## Mo$_5$MgS$_8$ [F$\bar{4}$3m, #216]
r2SCAN+SOC results
remark: doubtful: the gap is so narrow that the bands may be inverted
conduction-band effective mass: 0.45 mₑ

## AlLiRb$_2$H$_6$ [Fm$\bar{3}$m, #225]
DFT (PBEsol) results
conduction-band effective mass: 0.46 mₑ

## Sc$_2$S$_2$Se [R$\bar{3}$m, #166]
HLE17 results
conduction-band effective mass: 1.15 mₑ

## C$_4$Cl$_3$CoO$_4$Ge [R3, #146]
HISS results
conduction-band effective mass: 2.54 mₑ

## GaAl$_3$P$_4$S$_{12}$Se$_4$ [P1, #1], -0.5% biaxial strain in the (001) plane
DFT (PBEsol) results
conduction-band effective mass: 0.68 mₑ

## MoNb$_2$O$_8$ [Cmm2, #35]
PBEsol+U results
conduction-band effective mass: 1.13 mₑ

## In$_2$Zn$_3$Se$_6$ [R3, #146]
DFT (PBEsol) results
conduction-band effective mass: 0.09 mₑ

## SnSSe [P6$_3$mc, #186]
r2SCAN+rVV10 results
conduction-band effective mass: 0.33 mₑ

## Cu$_2$MgSiS$_2$Se$_2$ [C2, #5]
r2SCAN meta-GGA results
conduction-band effective mass: 0.22 mₑ

## LiAgIn2Se4 [I-4], +2% biaxial strain in the (100) plane
DFT (PBEsol) results
conduction-band effective mass: 0.10 mₑ

## Mg$_2$AsBiO$_6$ [R3, #146]
DFT-LDA results
conduction-band effective mass: 0.74 mₑ

## PbSnCdMgS$_4$ [I$\bar{4}$, #82]
DFT-LDA results
conduction-band effective mass: 0.56 mₑ

## HgZn$_2$CdSe$_4$ [I$\bar{4}$, #82]
HSE06 hybrid DFT results
conduction-band effective mass: 0.10 mₑ

## InGaTeS5 [P1]
DFT (PBEsol) results
conduction-band effective mass: 0.86 mₑ

## PbGe$_2$Cl$_6$ [C2/m, #12], -1% uniaxial strain along [100]
HSE06 hybrid DFT results
conduction-band effective mass: 0.52 mₑ

## C5H10CdN4O4S2 [P212121], at 6 GPa
r2SCAN+D3(BJ) results
remark: doubtful: two programs disagree under rVV10
conduction-band effective mass: 3.18 mₑ

## Mn$_2$GeI$_6$ [C2/m, #12]
HISS results
conduction-band effective mass: 0.46 mₑ

## SnMg$_3$Si$_2$O$_8$ [C2/m, #12], -1% biaxial strain in the (100) plane
r2SCAN meta-GGA results
conduction-band effective mass: 2.03 mₑ

## Ag2KPSe4 [#23], on the lattice of KAu2PSe4
HSE06 hybrid DFT results
remark: doubtful
conduction-band effective mass: 0.30 mₑ

## H$_2$CdF$_4$ [C2/m, #12], at 5 GPa
DFT (PBEsol) results
conduction-band effective mass: 0.47 mₑ

## CdI$_3$ [C2, #5], +1.6% biaxial strain in the (100) plane
mBEEF results
remark: doubtful
conduction-band effective mass: 1.60 mₑ

## rhombohedral GeHgO3 [#167]
MN12-SX results
remark: doubtful: the k-mesh, or the interpolation on it, may be too coarse
conduction-band effective mass: 0.14 mₑ

## ZnHg$_2$CdTe$_4$ [P$\bar{4}$m2, #115]
MGGAC results
conduction-band effective mass: 0.10 mₑ

## CuK$_5$As$_2$ [R$\bar{3}$m, #166]
HSE06 hybrid DFT results
conduction-band effective mass: 0.21 mₑ

## C4H8N2O3 [P21], at 2 GPa
rVV10 results
conduction-band effective mass: 3.41 mₑ

## Cu$_2$SiSe$_3$ [Cmc2$_1$, #36]
DFT (PBEsol) results
conduction-band effective mass: 0.08 mₑ

## 21R-carborundum, at 8 GPa
r2SCAN meta-GGA results
conduction-band effective mass: 0.48 mₑ
experiment: SiC (alpha, wurtzite, P63mc) at ambient pressure: electron mass = 0.6 m_e (300 K)

## Zn$_2$Pb$_2$SeTe$_3$ [P3m1, #156]
DFT-LDA results
conduction-band effective mass: 0.10 mₑ

## Pb$_2$TiCaO$_6$ [P4mm, #99], +1.5% biaxial strain in the (001) plane, other dimensions held
r2SCAN meta-GGA results
conduction-band effective mass: 0.35 mₑ

## W$_3$S$_2$Se$_2$Te$_2$ [P3m1, #156]
TASK results
conduction-band effective mass: 0.65 mₑ

## C$_{18}$H$_4$Cl$_4$As$_4$S$_4$ [P$\bar{1}$, #2], +1.5% uniaxial strain along [001]
rVV10 results
conduction-band effective mass: 2.02 mₑ

## C$_{26}$H$_{18}$Se$_2$ [P$\bar{1}$, #2], at 4 GPa
rVV10 results
remark: doubtful
conduction-band effective mass: 4.09 mₑ